bare β-Si3N4(0001), surface N atom (bonded to 3 Si, and to Hf of the adsorbate; level with the adsorbate-free surface's top heavy atom) beside reacted HfCp(NMe2)3 (split into C11H22HfN3 (on N and Si) and H (on N)), coverage 0.67 per nm²; PBEsol ΔSCF on r²SCAN+rVV10 geometries (remark: its lab check passed, but had no case like this; the surface is metastable, as it has a lower form; other products may be lower); N 1s BE (vs. E_vac of the adsorbate-free surface, one-point calibration to experiment): 402.84 eV; binding energy offset of the nitrogen 1s photoemission peak from the substrate's own peak: 0.03 eV
uncovered, distorted (100) face of TaN in its cubic phase, N atom (bonded to 2 C and Zr, and to Ta of the surface; N-C 1.47 Å, N-Zr 2.19 Å, N-surface Ta 2.31 Å) of intact adsorbed ZrCp(NMe2)3, 0.65 nm⁻² coverage; r²SCAN ΔSCF on r²SCAN+rVV10 geometries (remark: its lab check passed, but had no case like this; the thin slab distorts; the surface is metastable, as it has a lower form; the slab is probably too thin, so it may be 0.4 eV off); binding energy of the N 1s photoemission line (zero at the Fermi level, calibrated using one measured line): 399.65 eV; binding energy offset of the nitrogen 1s photoemission peak from the substrate's own peak: 1.23 eV; initial-state N 1s chemical shift referenced to the substrate signal: 0.22 eV; ΔBE_final(N 1s) vs. substrate peak: 1.01 eV
clean GaAs(110), N atom (bonded to 2 C and Zr; one of 2 alike) of intact adsorbed Zr(NMe2)4, 0.74 nm⁻² coverage; r²SCAN ΔSCF on r²SCAN+rVV10 geometries (remark: its lab check passed, but had no case like this); N 1s BE (vs. E_vac of the adsorbate-free surface, one-point calibration to experiment): 403.20 eV
clean m-ZrO₂(1̄11), N atom (bonded to 3 H, and to Zr of the surface; donating an H bond to O) of intact adsorbed NH3, 0.75 nm⁻² coverage; PBEsol ΔSCF on r²SCAN+rVV10 geometries (remark: its lab check passed, but had no case like this); N 1s BE (vs. E_vac of the adsorbate-free surface, one-point calibration to experiment): 405.42 eV
clean TiN(100), surface N atom (bonded to 5 Ti, and to Ti of the adsorbate; 0.1 Å above the adsorbate-free surface's top heavy atom) beside intact adsorbed TiBr4, 0.86 nm⁻² coverage; RPBE ΔSCF on r²SCAN+rVV10 geometries (remark: its lab check passed, but had no case like this); binding energy of the N 1s photoemission line (zero at the Fermi level, calibrated using one measured line): 397.58 eV; binding energy offset of the nitrogen 1s photoemission peak from the substrate's own peak: 0.37 eV
H–Si(100)(2×1) with one Si–H bond per dimer atom, N atom (in C9H17N2Zr; bonded to 2 C and Zr; one of 2 alike) of the adsorbed product of the step Si-H* + ZrCp(NMe2)3 → Si-Zr(C5H5)(NMe2)2* + HNMe2, 0.85 nm⁻² coverage; HSE06 ΔSCF on r²SCAN+rVV10 geometries (remark: its lab check passed, but had no case like this; the product may have lower forms); N 1s BE (vs. E_vac of the adsorbate-free surface, one-point calibration to experiment): 402.74 eV
p(2×2) asymmetric-dimer reconstruction of clean Ge(100), N atom (in C2H6N; bonded to 2 C, and to Ge of the surface) of the adsorbed product of the step SiH(NMe2)3 → SiH(NMe2)2* + NMe2*, 0.78 nm⁻² coverage; r²SCAN ΔSCF on r²SCAN+rVV10 geometries (remark: its lab check passed, but had no case like this; the product may have lower forms); N 1s BE (vs. E_vac of the adsorbate-free surface, one-point calibration to experiment): 402.47 eV
hydroxylated monoclinic HfO2(-111), with 2.3 terminal OH and 2.3 bridging OH per nm², N atom (bonded to 2 C and Al, and to Hf of the surface; one of 2 alike) of intact adsorbed Al(NMe2)3, coverage 0.76 per nm²; HSE06 ΔSCF on r²SCAN+rVV10 geometries (remark: its lab check passed, but had no case like this); N 1s BE (vs. E_vac of the adsorbate-free surface, one-point calibration to experiment): 403.03 eV